First-principles data

Formula, Space group, System, Functional, Result
ordered Mg0.25Cd0.5Zn0.25Te, Pmm2, "sodium-on-magnesium substitution (Na_Mg), 1 in every 4 substituted", PBEsol, substitutional energy 1.2 eV
Lu2Ir2O7, Fd-3m, "neutral O vacancy (next to 2 Ir), 44-atom cell, from the pure elements", PBEsol, E_f 3.5 eV